Simulation summary

When an O atom (bonded to 1 In, 1 Ga and 2 Zn; to 1 In, 2 Ga and 1 Zn without the defect; 2.25 Å from the defect) at an O vacancy (charge 0; the missing O was bonded to 1 In, 1 Ga and 2 Zn; nearest metals Ga at 1.7 Å, Zn at 1.8 Å, Zn at 2.3 Å, In at 2.4 Å and Zn at 3.2 Å) in non-crystalline InGaZnO<sub>4</sub> is calculated with DFT (r2SCAN) (remark: not checked against measurements; a learned potential made the glass; with the core hole its sign may differ), the initial-state oxygen 1s core-electron binding energy minus its mean value in the film without defects is -0.24 eV and the initial-state O 1s core-level binding energy shift relative to the same atom in the defect-free structure is 0.01 eV.
We ran HSE06 ΔSCF on r2SCAN geometries on a C<sub>O</sub> center in low quartz (silicon(IV) oxide) (charge -2, atom: Si with 3 O at 1.63 to 1.65 Å and 1 C at 1.78 Å, part of the defect) (remark: such values missed their lab check; the frozen core may make Si's shifts 10 to 20% too large) and found that its Si 2p binding energy shift with respect to the pristine bulk is -3.04 eV.